With r2SCAN+rVV10 on rescaled rev-vdW-DF2 geometries, we obtain for substitutional Mo on one Si site 1.4 Å below the Si-terminated NiSi2(111) surface (remark: the same calculation in rev-vdW-DF2 missed its lab check on pure metals) a substitutional energy of Mo at the Si site (μ_Mo and μ_Si from the pure solids) of 1.53 eV and a seg. energy (ref. like site at depth 4.6 Å, negative favors this site) of 0.43 eV.
With RPBE on rescaled rev-vdW-DF2 geometries, we obtain for substitutional Ti at the Mo site 5.0 Å below the Si-terminated (112) surface of tetragonal MoSi2 (remark: the same calculation in rev-vdW-DF2 missed its lab check on pure metals) a substitutional energy of Ti at the Mo site (μ_Ti and μ_Mo from the pure solids) of 0.47 eV.
Calculations on the P_Co defect 0.2 Å beneath the Al/Co-terminated (110) surface of CoAl (P moves off-site on relaxation) with RPBE on rescaled rev-vdW-DF2 geometries (remark: the same calculation in rev-vdW-DF2 missed its lab check on pure metals) yield a substitutional formation energy E_f (μ_P from gaseous PH3 minus 3/2 H2, μ_Co from ferromagnetic solid Co) of 0.07 eV and a seg. energy (ref. like site at depth 4.1 Å, negative favors this site) of -2.38 eV.
With BEEF-vdW on rescaled rev-vdW-DF2 geometries, we obtain for B in place of one N atom 4.3 Å below the TiN(100) surface (remark: the same calculation in rev-vdW-DF2 missed its lab check on pure metals) a substitution energy (B taken from gaseous BH3 minus 3/2 H2, N returned to gaseous NH3 minus 3/2 H2) of 0.59 eV.